{"formula": "lateral Ru diffusion within the coincidence-lattice interface of Rh(111) on Ti-terminated TiN(111)", "case": "16:13 supercell match, relative rotation 13.9°, with the strain (-0.4% and -0.4%) applied to TiN", "xc": "RPBE", "remark": "the same calculation in r2SCAN missed its lab check; an idealized interface; metastable, as the host can rebuild around the defect", "Em of the substitutional Ru–Rh vacancy pair along [-101] [eV]": 2.04, "Em of the substitutional Ru–Rh vacancy pair along [1-21] [eV]": 2.04}